PBE run on cadmium mercury magnesium selenide CdHgMg2Se4 in #25 finished: longest distance from Cd to its first shell of neighbours = 2.679 Å
PBEsol run on BaTiCO in #156 (remark: doubtful) finished: hole mass (harmonic mean over directions) = 1.888 m_e
PBE run on tin carbide SnC in #186 finished: calculated smallest direct gap = 0.706 eV
HSE06@PBE run on tin cadmium telluride SnCdTe2 in #160, +3% shear, axes [1-100] and [11-20] (remark: doubtful: the step to a band edge, which was taken from another method's bands, may not hold here) finished: calculated band gap = 0.28 eV